formula, case, functional, remark, result
nitrided SiO₂/4H-SiC (polar faces), O atom (bonded to 1 C at 1.43 Å and 1 Si at 1.62 Å with an angle of 135°; 2.6 Å from the defect's centre; 0.6 Å into the amorphous SiO2 from the interface at the C face (000-1) of 4H-SiC) at interstitial H (charge +1; at the interface at the C face (000-1) of 4H-SiC) in a stack, r2SCAN ΔSCF on HSE06 geometries, atoms' shifts narrowly missed their lab check; one small model of the interface, O 1s core-level shift relative to the same atom in the defect-free structure 0.56 eV
amorphous oxide with a metal composition of In:Ga:Zn = 2:3:1, "random atom, non-defective", HSE06 ΔSCF on r2SCAN geometries, not checked against measurements; a learned potential made the glass, "mean O 1s core-level binding-energy shift over 64 sites (relative to the O mean in the defect-free film) -0.01 eV; O 1s BE shift vs. the defect-free film's O mean (lowest of 64 sites) -0.83 eV; O 1s chemical shift with respect to the average O 1s binding energy in the defect-free film, highest of 64 sites 0.91 eV; dispersion (1 s.d.) of oxygen 1s core-level shifts among 64 sites 0.45 eV; average O 1s BE shift for the 7 sites with 2 Ga and 1 Zn nearest neighbors (vs. the O mean in the defect-free film) -0.08 eV; average O 1s BE shift for the 3 sites with 2 Ga and 2 Zn nearest neighbors (vs. the O mean in the defect-free film) 0.35 eV"
melt-quenched amorphous InGaZnO₄ (quench rate 3 K/ps), "O atom (neighbours Ga at 1.85 Å (which has 4 O), Ga at 1.90 Å (3 O), In at 2.16 Å (5 O); 2.93 Å from the defect) at an O vacancy (charge 0; the missing O was bonded to 1 In, 1 Ga and 1 Zn; nearest metals Ga at 1.6 Å, Zn at 1.6 Å, In at 1.9 Å, Ga at 3.5 Å and Ga at 3.6 Å)", LAK ΔSCF on r2SCAN geometries, not checked against measurements; a learned potential made the glass, "O 1s chemical shift in binding energy, referenced to the average of all O sites in the defect-free film 0.29 eV"
non-crystalline HfO₂ layer over a non-crystalline Al₂O₃ underlayer, O atom (bonded to 3 Al at 1.79 to 1.91 Å; 2.5 Å from the defect's centre; 2.8 Å into the amorphous Al2O3 from the interface) at an O vacancy (charge 0; 3.1 Å into the amorphous Al2O3 from the interface) in a stack, PBEsol ΔSCF on HSE06 geometries, atoms' shifts narrowly missed their lab check; one small model of the interface, "oxygen 1s binding energy minus its average over the interior of the amorphous Al₂O₃ lacking the defect -0.15 eV; O 1s core-level shift in the initial-state approximation, relative to the average for atoms inside the amorphous Al₂O₃ in the absence of the defect -0.02 eV; final-state shift ΔEFS(O 1s) vs. the mean line inside a-Al₂O₃ without the defect -0.13 eV"
amorphous In₂O₃, "O atom (of a hydroxyl; neighbours In at 2.17 Å (which has 5 O), In at 2.33 Å (6 O), In at 2.43 Å (5 O); H at 0.995 Å; 1.0 Å from the defect) at interstitial H (charge -1; as a hydroxyl; nearest metals In at 2.5 Å, In at 2.6 Å, In at 2.8 Å, In at 2.8 Å and In at 3.0 Å)", LAK ΔSCF on r2SCAN geometries, "a learned potential made the glass; it may ionize in a larger cell; metals trap two of the electrons, and in HSE06 such forms are almost never as stable as charge +1; includes a lasting rearrangement of the glass; without the cell's charged background, about 0.2 eV higher per unit of positive charge", "O 1s chemical shift in binding energy, referenced to the average of all O sites in the defect-free film 1.11 eV"
"Mo(110), with half a layer of O in threefold hollows (2×1)", "O atom (in C11H19O2; bonded to C, and to 2 Mo of the surface; one of 2 alike) of reacted 2,2,6,6-tetramethyl-3,5-heptanedione (enol) (split into C11H19O2 (on Mo) and H (on O)), coverage 0.55 per nm²", PBEsol ΔSCF on r2SCAN+rVV10 geometries, not checked against measurements; other products may be lower, "core-level O 1s binding-energy shift (relative to O bonded to C in gaseous Hthd, after adding the adsorbate-free surface's work function) 0.37 eV"
"Si₀.₅Ge₀.₅(100) with Si–OH and Ge–H on every dimer, alternating sides along the dimer row", "O atom (bonded to Ru; one of 2 alike) of intact adsorbed RuO4, surface coverage 0.82 nm⁻²", PBEsol ΔSCF on r2SCAN+rVV10 geometries, "not checked against measurements; one random arrangement of the alloy; at best metastable, as a reacted form is lower; a bond of the surface opens; less sure, as electrons probably drifted into a level that the hole pulls down", ΔBE(O 1s) vs. O bonded to Ru in RuO₄(g) -4.39 eV
film of SiO₂ on (001) Si₀.₅Ge₀.₅ fully strained to Si, "O atom (bonded to 2 Si at 1.61 Å with an angle of 148°; 3.3 Å from the defect's centre; 0.8 Å into the amorphous SiO2 from the interface) at a Si dangling bond (backed by two Si and one Ge, a model of the Pb1 centre) (charge 0; spin moment 1 μB; 1.0 Å into the Si0.5Ge0.5 from the interface) in a stack", r2SCAN ΔSCF on HSE06 geometries, atoms' shifts narrowly missed their lab check; one small model of the interface; the alloy is an ordered stand-in; the mean of any spin-split line, O 1s core-level shift relative to the same atom in the defect-free structure -0.06 eV
amorphous SiO2 with 4.1 OH per nm², "O atom (in C2H5OSi; bonded to C and Si) of the adsorbed product of the step O-H* + (O)2Si(OEt)2* → (O)3Si(OEt)* + EtOH (earlier: Si(OEt)4 binds at O-H and loses OEt as EtOH, then the grafted group loses OEt as EtOH to another O-H), coverage 0.69 per nm²", HSE06 ΔSCF on r2SCAN+rVV10 geometries, "not checked against measurements; one small patch, and a learned potential made the glass; the surface is metastable, as it has a lower form; the product may have lower forms", ΔBE(O 1s) vs. O bonded to C and Si in TEOS(g) 0.26 eV
amorphous Ga-Zn-O with Ga:Zn = 1:2, "O atom (neighbours Ga at 1.84 Å (which has 4 O), Zn at 1.89 Å (4 O), Ga at 1.90 Å (4 O); 2.04 Å from the defect) at an O vacancy (charge +2; the missing O was bonded to 1 Ga and 2 Zn; nearest metals Zn at 1.9 Å, Ga at 2.2 Å, Zn at 2.6 Å, Ga at 3.2 Å and Ga at 3.9 Å)", r2SCAN ΔSCF, "not checked against measurements; a learned potential made the glass; includes a lasting rearrangement of the glass; without the cell's charged background, about 0.2 eV higher per unit of positive charge", "O 1s chemical shift in binding energy, referenced to the average of all O sites in the defect-free film 1.18 eV"
amorphous HfO2 and amorphous SiO2 between TiN(001) electrodes with 1.7 more O per nm², O atom (bonded to 2 Si at 1.59 to 1.66 Å with an angle of 166°; 2.2 Å from the defect's centre; 4.0 Å into the amorphous SiO2 from the electrode's outer plane) at an O vacancy (2.0 Å into the amorphous SiO2 from the electrode's outer plane) in a stack, PBEsol ΔSCF on r2SCAN geometries, "atoms' shifts narrowly missed their lab check; one small model of the interface; the stack has a lower, rebuilt form; the shift's zero is unsure by a few tenths of an eV; includes this model's interface dipole", "O 1s binding energy shift with respect to the average in defect-free amorphous HfO₂ at 3–5.5 Å from the metal 0.24 eV; O 1s ΔBE, initial-state part (ref. mean line 3–5.5 Å from the metal in defect-free a-HfO₂) -0.80 eV; O 1s ΔBE, final-state part (ref. mean line 3–5.5 Å from the metal in defect-free a-HfO₂) 1.04 eV"
amorphous Al2O3 on amorphous InGa3Zn2O8, "O atom (bonded to 2 Ga at 1.82 to 2.10 Å, 1 Zn at 2.01 Å and 1 In at 2.24 Å; 4.6 Å from the defect's centre; 4.6 Å into the amorphous InGa3Zn2O8 from the interface) at an O vacancy (charge +2; 6.5 Å into the amorphous InGa3Zn2O8 from the interface) in a stack", r2SCAN ΔSCF on HSE06 geometries, atoms' shifts narrowly missed their lab check; one small model of the interface; includes a wider rearrangement of the stack; atoms move off their sites, O 1s core-level shift relative to the same atom in the defect-free structure 0.83 eV